r2SCAN predicts that Os2GdCeP2O2 [P4mm, tetragonal] has a magnetic moment per atom of 0.79 μB/atom.
r2SCAN gives Li8SbS6 [R-3, rhombohedral] a magnetic moment per atom of 0.00 μB/atom.
r2SCAN predicts that ZnIrRhV [Pmm2, orthorhombic] has a magnetic moment per atom of 0.24 μB/atom.
r2SCAN+U predicts that Fe10O11F9 [P1, triclinic] has a magnetic moment per atom of 0.00 μB/atom.